When TiSn$_{4}$S$_{4}$Se$_{6}$ (P3m1) ((0001) biaxial strain, ε = +2.25%) is calculated with r2SCAN+D3(BJ), the cell length a is 3.797 Å, the c is 29.84 Å, the calculated density is 5.012 g/cm³, the average distance from each atom to its closest neighbor is 2.633 Å, the shortest Sn–neighbor distance in the first coordination shell is 2.612 Å and the maximum first-shell Sn–neighbour separation r$_{max}$ is 2.704 Å.

When Na$_{6}$K$_{3}$As$_{2}$P (Immm) ((010) biaxial strain, ε = +3%) is calculated with hybrid DFT (HSE06), the cell length a is 5.327 Å, the b-axis lattice constant is 7.155 Å, the c is 15.97 Å, the calculated density is 2.379 g/cm³, the average distance from each atom to its closest neighbor is 3.174 Å and the shortest K–neighbor distance in the first coordination shell is 3.173 Å.

We ran DFT (r2SCAN) on CaSiN2 (I-42d) (at 15 GPa) and found that its cell length a is 5.171 Å, its c is 6.535 Å, its calculated density is 3.656 g/cm³, its average distance from each atom to its closest neighbor is 1.881 Å and its mean distance between the calcium site and the 4 closest atoms is 2.356 Å.

When silver thioaluminate (R-3m) (ε_[1-100] = -2.4%, uniaxial) is calculated with hybrid DFT (HSE06), the cell length a is 3.483 Å, the c is 21.86 Å, the calculated density is 4.250 g/cm³, the average distance from each atom to its closest neighbor is 2.368 Å, the shortest S–neighbor distance in the first coordination shell is 2.365 Å and the maximum first-shell S–neighbour separation r$_{max}$ is 2.411 Å. In experiments on unstrained AgAlS2 (chalcopyrite, I-42d), the density is 3.94 g/cm³.

We ran DFT (r2SCAN) on Si$_{7}$C (P-4m2) (at 10 GPa) and found that its cell length a is 3.554 Å, its c is 10.18 Å, its calculated density is 2.695 g/cm³, its average distance from each atom to its closest neighbor is 2.159 Å, its shortest C–neighbor distance in the first coordination shell is 2.011 Å and its maximum first-shell C–neighbour separation r$_{max}$ is 2.011 Å.

We ran DFT (r2SCAN) on AlIr$_{2}$Sr$_{2}$Si (P4mm) ((001) biaxial strain, ε = -3%) and found that its cell length a is 4.128 Å, its c is 8.491 Å, its calculated density is 7.055 g/cm³, its average distance from each atom to its closest neighbor is 2.665 Å, its shortest Ir–neighbor distance in the first coordination shell is 2.358 Å and its maximum first-shell Ir–neighbour separation r$_{max}$ is 2.445 Å.

We ran DFT (r2SCAN) on Zn$_{4}$S$_{3}$Se (P-4m2) (at 16 GPa) and found that its cell length a is 3.671 Å, its c is 10.35 Å, its calculated density is 5.196 g/cm³, its average distance from each atom to its closest neighbor is 2.235 Å, its shortest S–neighbor distance in the first coordination shell is 2.223 Å and its maximum first-shell S–neighbour separation r$_{max}$ is 2.226 Å.

We ran r2SCAN+D3(BJ) on Ga$_{5}$InSe$_{5}$S (Cm) (at 4 GPa) and found that its cell length a is 15.37 Å, its b-axis lattice constant is 3.698 Å, its c is 11.44 Å, its calculated density is 5.467 g/cm³, its average distance from each atom to its closest neighbor is 2.399 Å and its shortest Se–neighbor distance in the first coordination shell is 2.415 Å.